DFT results

Al2Sc2ZnO7 (space group R3m) by r2SCAN meta-GGA -> energy of formation -3.24 eV per atom
Nb3Sn8 (space group C2/c), no spin by r²SCAN+rVV10 -> density 7.92 g/cm³, cohesive energy 4.44 eV/atom, states at Fermi level 0.507 per eV per atom